DFT (r2SCAN) predicts that η-Ti4Ni2O has a max. atomic moment of 0.46 μ_B, a saturation magnetisation μ_0M_s of 0.41 T, an absolute DOS spin polarization at EF of 46 % and an energy of the lowest non-ferromagnetic order relative to the ferromagnetic state of 10 meV per magnetic atom.